Calculated properties

When S4ScY4 in I4/m, No. 87 is calculated with DFT-r2SCAN, the unscreened intraband plasma energy is 3.57 eV, the minimum unscreened plasma energy over polarizations is 3.48 eV, the ħω of the lowest plasmon is 12.90 eV, the plasmonic quality factor −ε1/ε2 at 633 nm is 1.1, the solar absorptance of an opaque sample is 39 % and the luminous transmittance of a 10 nm thick film is 50 %. When CoInSb in F-43m is calculated with DFT-r2SCAN, the DOS at the Fermi level is 0.58 per eV per atom.